Calculated properties

| crystal | system | method | remark | result |
|---|---|---|---|---|
| interfacial N dangling bond backed by three Ga, with F added, in SiO2 on the polar faces of Al0.25Ga0.75N | distance from interface 2 1.1 Å, within Al0.25Ga0.75N, (000-1) N-face in contact with SiO2 | HSE06 | one site in one model; a lower structure may be missing; the passivant doesn't stay bonded at the defect; the defect moves or rebonds away from this site; this method missed its lab check | 0/-1 trap level above the Al0.25Ga0.75N valence band edge 2.45 eV; -1/-2 trap level above the Al0.25Ga0.75N valence band edge 2.52 eV |
| near-interface V_Al, Si3N4 on the polar faces of Al0.25Ga0.75N | interface 1, metal-polar (0001) surface of Al0.25Ga0.75N adjoining Si3N4: site 3.2 Å within Al0.25Ga0.75N, bonded to 4 N | HSE06 | one site in one model; a broken-symmetry spin state; this method missed its lab check | +1/0 trap level above the Al0.25Ga0.75N valence band edge 0.90 eV; E_CBM(Al0.25Ga0.75N) − ε(+1/0) 2.82 eV; trap energy E_T − E_V for the +1/0 transition, with respect to the a-Si3N4 valence band 0.12 eV; separation between the amorphous Si3N4 conduction-band edge and the +1/0 trap level, E_C − E_t 4.32 eV |